LAK on r2SCAN geometries gives an O atom (bonded to 1 In, 1 Ga and 1 Zn at 1.84 to 2.09 Å) in amorphous InGaZnO4 (defect-free, quenched sample 2) (remark: such values missed their lab check; a learned potential made the glass) a NQCC C_Q for ¹⁷O of 3.53 MHz.